Computed values

Os on Zr's site in ZrB2 in P6/mmm (rich limits set by the pure elements or spontaneous vacancies, ignoring other compounds) was studied in RPBE on r2SCAN geometries (remark: not checked against measurements; may not be converged with the cell's size), where its defect formation energy of dissolved Os, Zr-rich chemical potentials, bulk Os reference equals 4.96 eV and its defect formation energy of dissolved Os, B-rich chemical potentials, bulk Os reference equals 1.97 eV.

Within r2SCAN meta-GGA, interstitial Cd in Ta4N3 in I4/mmm (vacancy-ordered rock-salt structure) (remark: not checked against measurements; the ideal crystal is unstable in this method) is found to have a dissolution energy of Cd, referenced to bulk Cd of 8.42 eV.

Within RPBE on r2SCAN geometries, an interstitial vanadium atom in TiTaN2 in No. 141 (ordered phase of the alloy) (remark: not checked against measurements) is found to have a dissolution energy of V, referenced to bulk V of 6.11 eV.

Within PBEsol on r2SCAN geometries, a single interstitial Ga atom in a-Ta50N32O18 (relaxed from the largest voids, site-averaged) (remark: not checked against measurements; a learned potential made the glass) is found to have an E_sol (ref. bulk Ga) of 0.60 eV.

Within RPBE on r2SCAN geometries, In on the N site in tungsten mononitride in No. 221 (rich limits from the elemental reference phases or the onset of spontaneous vacancy formation, neglecting secondary compound phases) (remark: not checked against measurements) is found to have a defect formation energy of dissolved In, W-rich chemical potentials, bulk In reference of 4.78 eV and a defect formation energy of dissolved In, N-rich chemical potentials, bulk In reference of 5.25 eV.

Within RPBE on rescaled r2SCAN geometries, P bound to the Ta vacancy in tantalum heminitride in No. 162 (P at Ta vacancy, 5 Ta and 1 N neighbours, host N displaced off lattice sites, vacancy formation included, P2 gas and elemental Ta references) (remark: not checked against measurements) is found to have a solution energy E_sol excluding zero-point energy of 1.60 eV and a solution energy with zero-point vibrational energy (ZPVE) evaluated at the r2SCAN level of 1.65 eV.

Si on the Mo site in molybdenum monocarbide in No. 187 (rich limits from the elemental reference phases or the onset of spontaneous vacancy formation, neglecting secondary compound phases) was studied in optB86b-vdW on r2SCAN geometries (remark: not checked against measurements), where its defect formation energy of dissolved Si, Mo-rich chemical potentials, bulk Si reference equals 4.01 eV and its defect formation energy of dissolved Si, C-rich chemical potentials, bulk Si reference equals 3.56 eV.

S trapped at a vacancy of N in ZrN in Fm-3m (S next to 6 Zr, including the vacancy's formation, S taken from S2 gas, removed N referred to the pure element) was studied in PBEsol on rescaled r2SCAN geometries (remark: not checked against measurements), where its solution energy E_sol excluding zero-point energy equals 1.79 eV and its solution energy with zero-point vibrational energy (ZPVE) evaluated at the r2SCAN level equals 1.85 eV.

a single interstitial Pt atom in a-Si3N4 (q = +1, EF = Eg/2 above the VBM, average of the lowest-energy sites of all cells) was studied in DD-PBE0 on r2SCAN geometries (remark: not checked against measurements; a learned potential made the glass; the guest binds to a flaw of the glass in some cells), where its solution energy relative to a free Pt atom equals -2.68 eV.

P bound to the N vacancy in tantalum(III) nitride in No. 189 (P with 5 Ta and 2 N neighbors, incl. vacancy formation, μ_P from PH3 with H2 released, μ_N from pure N) was studied in r2SCAN meta-GGA (remark: not checked against measurements), where its solution energy E_sol excluding zero-point energy equals 4.38 eV and its solution energy E_sol including zero-point energy equals 4.24 eV.

Within rev-vdW-DF2 on r2SCAN+rVV10 geometries, one triplet O2 molecule in amorphous HfAl2O5 (at one cell's lowest site, centred 1.35 Å from the nearest atom of the undisturbed glass, closest contact O to Al 2.11 Å) (remark: not checked against measurements; a learned potential made the glass; bonds of the glass change; the search can miss sites where the gas takes an electron or reacts) is found to have an incorporation energy E_inc (free-gas reference, negative means bound) of 1.43 eV.

A substitutional Sn dopant in zirconium in No. 194 was studied in RPBE on r2SCAN geometries (remark: not checked against measurements), where its dissolution energy of Sn, referenced to bulk Sn equals -1.17 eV.

Fe on the Nb site in niobium(III) nitride in No. 187 was studied in PBEsol on r2SCAN geometries (remark: not checked against measurements), where its solution energy of Fe relative to bulk Fe and bulk Nb equals 2.83 eV.

Within RPBE on r2SCAN geometries, Ir on Si's site in NiSi in Pnma (remark: not checked against measurements) is found to have a solution energy of Ir relative to bulk Ir and bulk Si of 1.94 eV.

Pt on Nb's site in Nb2N in P-31m (rich limits set by the pure elements or spontaneous vacancies, ignoring other compounds) was studied in RPBE on r2SCAN geometries (remark: not checked against measurements), where its defect formation energy of dissolved Pt, Nb-rich chemical potentials, bulk Pt reference equals 2.26 eV and its defect formation energy of dissolved Pt, N-rich chemical potentials, bulk Pt reference equals 1.04 eV.

Within RPBE on r2SCAN geometries, Os on the N site in vanadium(III) nitride in No. 187 (remark: not checked against measurements) is found to have a heat of solution of osmium (references: bulk Os, N2) of 9.89 eV.